Computed values

compound & space group & system & method & remark & result \\
\hline
Pb2NCl & #166 & - & DFT-LDA & - & near-Fermi-level density of states (DOS, window half-width ≈ 0.2 eV) 0.124 states/eV per atom; Hill-averaged shear modulus G_H 27.16 GPa; E_Hill 72.31 GPa; elastic modulus C11 99.80 GPa; elastic modulus C12 43.38 GPa; elastic modulus C13 59.21 GPa \\
cubic perovskite YAlO3 & Pm-3m & - & DFT (PBE) & - & computed lowest direct bandgap 3.465 eV \\
HfNbTe4 & P2/m & - & rev-vdW-DF2 & - & E_form -0.60 eV atom⁻¹ \\
WMo3O12 & - & isolated sheet & DFT (PBEsol) & doubtful: the gap is so narrow that the bands may be crossed or inverted & computed energy band gap 0.10 eV \\